DFT results

Crystal & Symmetry & System & Functional & Remark & Result \\
\hline
L12 TaRh3 & Pm-3m & (111) surface, 11.1 Å film & optPBE-vdW & - & theoretical band gap 0.00 eV \\
cubic silver tetracyanoborate & #215 & substitutional Se impurity at the N site, 1/16 substitution & HSE & - & theoretical widest gap near the Fermi level 2.971 eV; theoretical gap between filled and empty levels 0.951 eV; net spin moment of the cell 1 μB; largest spin moment on one atom 0.403 μB \\
tetragonal Sr2MgZnBi4 (100) surface & #119 & 4.5 Å thick film & HISS & - & theoretical smallest direct gap 1.004 eV \\
rhombohedral SrCrF6 (11-20) surface & #166 & 3.6 Å thick film & vdW-DF2 & - & ionization energy 7.28 eV \\
BaMg2AgZn & I4mm & - & GGA-PBEsol & - & lowest optical phonon at the zone centre (negative if imaginary) 84.37 cm⁻¹ \\
InGa4AsSb4 & Cm & neutral As interstitial, 30-atom cell, from the pure elements & GGA-PBEsol & - & defect formation energy 2.43 eV \\
tetragonal TiRh2Sn (100) surface & #139 & 4.1 Å thick film & r²SCAN+SOC & - & work function 4.45 eV \\
trigonal Rb2AgRhCl6 & #164 & - & r²SCAN+D3(BJ)-ATM & - & hole mass (harmonic mean over directions) 2.460 m_e \\
rhombohedral Sb4Te3 & #166 & substitutional As impurity at the Sb site (6-fold site), 1/28 substitution & GGA-PBEsol & - & theoretical gap between filled and empty levels 0.000 eV \\
tetragonal BaAl2Si2 (101) surface & #139 & 8.0 Å thick film & GGA-PBEsol & - & mean distance to the nearest neighbour 2.645 Å; distance between the film's outermost nuclei 6.620 Å; shortest distance between two atoms 2.438 Å \\
tetragonal RuNi3Al4 (110) surface & #123 & 8.3 Å thick film & r²SCAN & - & mean distance to the nearest neighbour 2.444 Å; distance between the film's outermost nuclei 6.364 Å; shortest distance between two atoms 2.363 Å \\
Y3Cu2 & Cmmm & (110) surface, 4.2 Å film & HSE & - & theoretical band gap 0.00 eV \\
Rh2O3(II)-type gallium oxide (100) surface & - & 3.7 Å thick film & HISS & - & ionization energy 8.22 eV \\
Ca3Hg2As4 & C2/m & - & LDA & - & density of states within about 0.4 eV of the Fermi level 0.143 states/eV per atom \\
tetragonal AuAlS2 (101) surface & #84 & 4.2 Å thick film & GGA-PBEsol & - & surface energy 0.41 J/m2 \\
In5GaTeSe5 & P3m1 & neutral Ga-on-In antisite (site 4 of 5), 36-atom cell, from the pure elements & HSE06+D3(BJ) & doubtful: it includes the strain energy of another functional's geometry & defect formation energy 0.04 eV \\